First-principles data

r2SCAN run on Ca2CdBi2 [Cmc21], (100) surface, 7.1 Å film finished: γ_surf = 0.73 J/m^2
WC run on W₅Ta₂Mo₂ [No. 71] finished: computed VBM–CBM gap = 0.00 eV
LDA run on Nb₂CoIr₅ [No. 139] finished: DOS near EF (about ±0.4 eV) = 0.572 states/eV per atom
r2SCAN run on Ti₃RhCo₄Ir₄ [No. 10] (remark: doubtful: two programs disagree under PBEsol) finished: volume = 13.4 Å^3/atom
r²SCAN+rVV10 run on RbTlClBr [No. 123], neutral missing thallium atom, 32-atom host supercell, chemical potentials taken from the elemental phases finished: formation enthalpy = 2.39 eV
WC run on Fe₂Co₂PtNi(10-10) [No. 164], t_film = 3.5 Å finished: total magnetic moment per atom = 1.77 μB per atom
PBEsol run on SrCa₃Zr₄O₁₂ [No. 6] finished: CBM effective mass = 0.81 mₑ
HSEsol run on CrB-type manganese monoboride(001), t_film = 4.4 Å (remark: doubtful: it includes the strain energy of another functional's geometry) finished: γ_surf = 2.90 J/m^2
LDA run on Sc₂InAlN₄ [No. 65], substitutional hafnium impurity at the scandium site, 1 of 8 replaced (remark: doubtful: it includes the strain energy of another functional's geometry) finished: substitution energy = 0.23 eV
HISS run on SrNi₂P₂(100) [No. 139], t_film = 15.6 Å finished: DOS near EF (about ±0.2 eV) = 0.414 states/eV per atom
r2SCAN run on WPd₁₂ [No. 204], substitutional zinc impurity at the palladium site, 1 of 24 replaced finished: substitution energy = -1.08 eV
PBEsol run on NiCo₂Te₄ [No. 141], neutral missing nickel atom, 28-atom host supercell, chemical potentials taken from the elemental phases (remark: doubtful: it relaxed to a cell whose proportions differ from the given one's by over 8%) finished: formation enthalpy = 0.51 eV
LDA run on DyAl3, (111) film, about 7 Å thick, with La for the outermost Dy finished: DOS near EF (about ±0.2 eV) = 1.602 states/eV per atom, largest atomic spin magnetic moment = 4.755 μ_B
HSE06 run on SrCaNI(11-20) [No. 166], t_film = 5.8 Å finished: γ_surf = 0.61 J/m^2
HSE06 run on BeIn₂GeN₄ [No. 121] finished: CBM effective mass = 0.18 mₑ
r2SCAN run on ordered GaAs₀.₅Sb₀.₅ [No. 1], substitutional cadmium impurity at the gallium site (site 4 of 4), 1 of 16 replaced finished: substitution energy = 0.95 eV
SCAN+rVV10 run on AgSn₂TeSe₃ [No. 166], neutral missing silver atom, 28-atom host supercell finished: DOS near EF (about ±0.4 eV) = 0.350 states/eV per atom
r2SCAN run on ScIn₂GaN₄ [No. 160], substitutional phosphorus impurity at the nitrogen site (next to 3 Ga and 3 In), 6.25% P doping finished: a = 3.251 Å, unit-cell edge length c = 31.44 Å, average of the 6 shortest interatomic distances from the doping site = 2.423 Å, relative change in mean atomic volume = 4.354 %
r2SCAN run on CaZn [No. 63], neutral interstitial carbon, Zn-rich case, periodic cell with 24 atoms finished: formation enthalpy = 1.03 eV
r2SCAN run on CaTiIrGa [No. 216] (remark: doubtful) finished: CBM effective mass = 0.96 mₑ
rev-vdW-DF2 run on Na2Li2SrP2 [R-3m], (11-20) surface, 4.4 Å film (remark: doubtful: it includes the strain energy of another functional's geometry) finished: γ_surf = 0.65 J/m^2
LDA run on In₃NP₂ [No. 156], neutral missing indium atom (site 4 of 6), 36-atom host supercell finished: computed energy gap between occupied and unoccupied states = 0.000 eV
PBEsol run on AuNi₅Se₈ [No. 216], neutral missing nickel atom (4-fold site), 28-atom host supercell finished: DOS near EF (about ±0.4 eV) = 0.600 states/eV per atom
WC run on Cu₄Zn₂Sn₂TeS₅Se₂ [No. 1], far configuration finished: computed energy gap between occupied and unoccupied states = 0.077 eV